Simulation summary

With r²SCAN, we obtain for Li₄Yb₃Ge₂N₆ (space group C2/m, #12) a V/N of 11.8 Å³/atom.
With r²SCAN, we obtain for Na₂UHfN₄ (space group P2/m, #10) a V/N of 13.7 Å³/atom.